Simulation summary

1. hafnium mononitride [#225], under [111] uniaxial tensile stress: r2SCAN d(Hf–N) of the most stretched bond at tensile strain ε = 0% 2.261 Å, d(Hf–N) of the most stretched bond at tensile strain ε = 1% 2.264 Å, d(Hf–N) of the most stretched bond at tensile strain ε = 2.5% 2.269 Å, d(Hf–N) of the most stretched bond at tensile strain ε = 5% 2.279 Å, d(Hf–N) of the most stretched bond at tensile strain ε = 7.5% 2.290 Å, d(Hf–N) of the most stretched bond at tensile strain ε = 10% 2.302 Å